Zn₁₅GeO₁₆ (Cm) was studied in B3LYP, where its ΔHf equals -1.60 eV atom⁻¹.
Within r2SCAN+rVV10, double perovskite cesium sodium scandium chloride (Fm-3m) is found to have a ΔHf of -2.48 eV atom⁻¹.
Within r²SCAN, Zr₄CuC₂N (R-3m) is found to have a ΔHf of -1.01 eV atom⁻¹.
Within r2SCAN+U, AcVO₄ (P2₁/c) is found to have a ΔHf of -3.25 eV atom⁻¹.